Crystal	Space group	Case	Functional	Remark	Result
gas-phase ion-pair formation e⁻ + As(OEt)3 → As(OEt)2⁺ + OEt⁻ + e⁻	-	-	PBE0-D3(BJ)//ωB97X-D3(BJ)	not checked against measurements	thermochemical threshold at 0 K 8.42 eV
ZnSe	-	Si at the Zn position, using elemental reference phases for the atomic chemical potentials	rev-vdW-DF2 with HSE06 band edges	not checked against measurements	energy of defect formation with the Fermi level at the gap centre 1.93 eV; ground-state defect charge for E_F − E_V = E_g/2 2 e
the gas-phase reaction AlCl(NH2)2 → AlCl(NH2) + NH2	-	-	CCSD(T)//PBE0-D3(BJ)	not checked against measurements	bond dissociation energy at 298 K (as an enthalpy) 447.0 kJ/mol
AlN	-	N-site vacancy next to the H interstitial, charge 0, atom: N with 4 Al at 1.89 to 1.92 Å, 3.0 Å from the defect	r2SCAN ΔSCF	such values missed their lab check	change in nitrogen 1s binding energy from its perfect-crystal value 0.03 eV; initial-state component of the nitrogen 1s XPS chemical shift, referenced to the defect-free host 0.20 eV; final-state term of the N 1s CLS (referenced to the defect-free bulk) -0.17 eV
4H-SiC	P63mc	interstitial C next to interstitial F, 4H polytype, charge -2, spin 1/2, about Cs symmetry, nucleus: Si with 5 C at 1.86 to 1.95 Å, 1.87 Å from the atom with the most spin	PBEsol on HSE06 geometries	-	atomic spin population (Voronoi partitioning) 0.005 electrons
isolated Zr⁰–In⁰ atom pair	-	lowest potential curve found, separated-atom asymptote set to zero	scalar-relativistic MP2	not checked against measurements; less sure, as one determinant describes the pair poorly	two-body interaction energy at 1.8 Å separation 9.404 eV; two-body interaction energy at 2.6 Å separation -1.098 eV
the reaction CH2C* + O* → CHC* + OH* on Rh(111)	-	-	optB88-vdW//rev-vdW-DF2	not checked against measurements	ΔE of reaction with adsorbates at infinite separation 0.72 eV
tetragonal HfO2	-	N at the O position	HSE06 hybrid DFT	an unsure finite-size correction; a charge may not be stable; the host's gap may be too narrow; not checked against measurements	(+4/+5) defect level above the top of the valence band 1.88 eV; (+4/+5) defect level below the bottom of the conduction band 4.43 eV
an O vacancy with added 2 H near the interface of amorphous Al2O3 on amorphous InGaZnO4	-	6.6 Å into the amorphous InGaZnO4 from interface 2	HSE06 hybrid DFT	one site in one model; a lower structure may be missing; the passivant doesn't stay bonded at the defect; a nearby site is lower; a lower state of another sort isn't counted; an unsure charge correction; not checked against measurements	binding energy of 2 H relative to free atoms (positive = bound), with the Fermi level at the valence band maximum of amorphous InGaZnO4 10.73 eV; E_bind(2 H) referenced to free atoms, positive for binding, at E_F = midgap of a-InGaZnO4 8.10 eV
Sb adatom on free-standing monovacancy graphene (one C atom missing)	-	-	rev-vdW-DF2 on r2SCAN+rVV10 geometries	the same calculation in r2SCAN+rVV10 missed its lab check	E_b at the lowest-energy site, relative to the free atom (positive = bound) 5.20 eV; penetration transition-state energy vs. free atom 0.43 eV; ΔE at the most stable site, relative to an adatom on the defect-free sheet -5.02 eV; ΔE_TS for passing through the sheet (ref. adatom on pristine sheet) 0.61 eV
Cu2O(100) with 5.6 bridging OH per nm² (a model of copper's native oxide), carrying the product of RuCp2 → C10H9Ru* + H* (by C-H scission, and then H2O leaves to the gas, taking the surface's OH with it)	-	H2 adsorbed, 1.43 nm² cell, gas at 10 Pa	transition-state theory on optB88-vdW//r2SCAN+rVV10	not checked against measurements; the precursor's own reaction is doubtful	log10 of the equilibrium fractional coverage by the intact molecule at 250 °C, ignoring reactions -7.2
clean (010) face of orthorhombic NiSi (Pnma, shortest axis b)	-	Si atom (in CH3Cl2Si; bonded to C and 2 Cl, and to Si of the surface) of reacted SiMeCl3 (split into CH3Cl2Si (on Ni and Si) and Cl (on Si)), θ = 0.89 nm⁻²	RPBE ΔSCF on r2SCAN+rVV10 geometries	its lab check passed, but had no case like this; the thin slab distorts; the surface is metastable, as it has a lower form; other products may be lower	Si 2p3/2 core-level binding energy (CLBE, Fermi-level reference, aligned to one measured peak) 101.30 eV; Si 2p3/2 chemical shift referenced to the substrate's own Si 2p3/2 line 1.63 eV
H_O in a-InZnO (In:Zn = 1:3)	-	averaged across sites	HSE06 + transition-state theory with r2SCAN prefactors	a learned potential made the glass; not checked against measurements; only 10 of 21 sites gave a value; in r2SCAN it would probably ionise first at some sites	log10 k_hop(100 °C) in s⁻¹, minimum-E_a H migration between metal cations, defect charge +1 -5.0; log10 k_hop(250 °C) in s⁻¹, minimum-E_a H migration between metal cations, defect charge +1 0.3; log10 k_hop(400 °C) in s⁻¹, minimum-E_a H migration between metal cations, defect charge +1 3.3
cerium-doped HfO2 in the polar Pca2_1 phase, Ce on 6.25% of cation sites	-	(001) film, +2% epitaxial strain, one Hf30Ce2O64 SQS supercell	r2SCAN+rVV10	not checked against measurements	a-axis lattice constant 5.357 Å; unit-cell edge b 5.147 Å; c 5.013 Å
β-Ga2O3 (C2/m) with substitutional H_O at a concentration of 3.2×10²¹ cm⁻³ (5.56% of O sites)	-	neutral dopants periodically arranged on C_s sites adjoining 3 Ga (including 1 tetrahedral), undoped lattice constants from r2SCAN, SOC omitted	TASK on r2SCAN geometries	not checked against measurements; another form is close in energy, and other methods may prefer it; its carriers are neither clearly free nor bound	Ω_cell × rms electron–dopant matrix element M_kk′ for k and k′ 0.87 Å⁻¹ apart at 1.74 eV from the band edge 150 eV Å³
(CH3)3CN* dissociation to CH3C(CH2)(CH3)N* + H* at the (110) surface of molybdenum	-	-	rev-vdW-DF2	not checked against measurements	ΔE of reaction with adsorbates at infinite separation -0.26 eV
fluorinated hexagonal wurtzite (P6_3mc) ZnO(10-10) with 11.9 F/nm²	-	reaction Zn* + 2 F* + Ga(NMe2)3(g) → Zn vacancy + ZnF(NMe2)(g) + GaF(NMe2)2(g) at a top Zn atom (originally bonded to 4 F and 1 O), periodic surface cell, 1.34 nm² in area	HSE06-D3(BJ)//r2SCAN+rVV10	r2SCAN+rVV10 missed its lab check on which materials etch; the surface is metastable, as it has a lower form	overall reaction energy per atom removed 2.46 eV
a (110) superlattice of perovskite SrTiO3 and BaTiO3	-	3 and 1 cation planes in turn, stress-free, space group Pm, pseudocubic axes a ≤ b	DFT (PBEsol)	not checked against measurements; functionals disagree on how polar it is; its symmetry isn't settled; omits the quantum motion that keeps real SrTiO3 non-polar	average polar displacement of Ti along a 0.071 Å; polar displacement parallel to b averaged over titanium sites 0.071 Å; site-averaged Ti polar displacement δ_c 0.048 Å
gas-phase bond fission of Te(SiH3)Cl yielding Te(SiH3) + Cl	-	-	B2GP-PLYP-D3(BJ)//ωB97X-D3(BJ)	not checked against measurements	0 K bond dissociation energy 2.45 eV
borosilicate glass with four B to 15 Si (modelled as Si30B8O72)	-	reaction B-O + NH3 → B-NH2 + H-O of one molecule with one B-O bond, at one 1.36 Å bond picked as typical, with the attacked B bonded to 3 O, and the leaving O to 1 B and 1 Si at an angle of 143° to the bond, with the molecule beside it, before it reacts	r2SCAN+rVV10	the glass is a bond-switching model	partial charge of the attacked boron from Bader analysis 2.43 e; atoms-in-molecules (AIM) net charge of the leaving oxygen -1.64 e; Bader charge on the N atom of the molecule -1.37 e; AIM charge on the hydrogen atom being transferred 0.47 e
GaN(10-10) (initially clean) + 6.1 HCl(ads) per nm²	-	periodic surface cell, 0.99 nm² in area	r2SCAN+rVV10	from a provisional projection	mean ICOHP of the intact N–Ga back bonds before modification, for surface N bonded to 1 H of the added atoms -7.05 eV; mean ICOHP of the intact N–Ga back bonds after modification, for surface N bonded to 1 added H -5.63 eV
interstitial H at the Σ3 (112)[1-10] symmetric tilt grain boundary in CsCl-type RuAl	-	4.59 solute atoms per nm²	r2SCAN meta-GGA	-	d_min(H-Ru) 1.80 Å; d_min(H-Al) 2.04 Å; hydrogen solute charge by Bader partitioning -0.43 e; dilation normal to the GB plane relative to the clean GB 0.09 Å
amorphous silicon oxycarbide with 9% C and no H (modelled as Si42C10O64)	-	reaction Si-C + H2 → Si-H + H-C of one molecule with one Si-C bond, at one 2.05 Å bond picked for a low transition state, with the attacked Si bonded to 2 O and 2 C, and the leaving C to 4 Si at angles of 100°, 101° and 113° to the bond	r2SCAN+rVV10	not checked against measurements; the glass is a bond-switching model	relative energy ΔE of the reactant complex (free gas + empty glass = 0) -0.11 eV
aqueous half-reaction [MoOCl2(OH)2(H2O)]⁻ + e⁻ ⇌ [MoCl2(OH)4]²⁻	-	-	LC-ωPBE-D3(BJ)/SMD//B3LYP-D4 with no outer waters and a literature proton hydration energy	the same calculation in ωB97M-V/SMD missed its lab check; the method's mean absolute error on like measurements is 0.44 V	standard reduction potential vs. SHE -0.77 V